Simulation summary

Within optB86b-vdW, a bilayer of α-In2Se3-type Ga2Se3 (fourfold side down) on α-In2Se3-type Ga2Se3 (fourfold side up) midway between AcBbA BaAcB and AcBbA CbBaC stacking (sites lettered from the bottom, anions in capitals) (remark: not checked against measurements; sensitive to the choice of valence shells) is found to have an energy relative to AcBbA BaAcB stacking of 12.95 meV per unit cell and an interlayer spacing between the facing atomic planes of 3.331 Å.
a bilayer of α-In2Se3-type In2S3 (fourfold side down) on α-In2Se3-type In2S3 (fourfold side up) in AcBbA CbBaC stacking (site order: bottom to top, uppercase = anion) was studied in rev-vdW-DF2 (remark: not checked against measurements; a layer's own planes slip at some shifts, so it may keep its form only by symmetry; sensitive to the choice of valence shells), where its energy relative to AcBbA BaAcB stacking equals -2.63 meV per unit cell and its interlayer spacing between the facing atomic planes equals 2.931 Å.